First-principles data

Crystal  Symmetry  System  Method  Remark  ¹¹⁵In isotropic hyperfine constant [MHz]  ¹¹⁵In dipolar hyperfine coupling T (A∥ = A_iso + 2T) [MHz]
bixbyite In2O3  Ia-3  Zn on In's site, charge +1, spin 1, on the In site with 6 O at a mean 2.19 Å, about C2 symmetry, nucleus: In with 6 O at 2.15 to 2.26 Å, 2.26 Å from the atom with the most spin, mean of 2 alike  HSE06  a lower, rearranged state exists; the isotropic part lacks core polarization  -33.9  -1.02
indium gallium zinc oxide InGaZnO4  P2/m  Zn on the Ga site, Ga and Zn ordered in rows, charge +1, spin 1, about Cs symmetry, nucleus: In with 6 O at 2.14 to 2.24 Å, 3.28 Å from the atom with the most spin, mean of 2 alike  r2SCAN on HSE06 geometries  a mean over unlike nuclei or directions; the isotropic part lacks core polarization  -43.9  0.30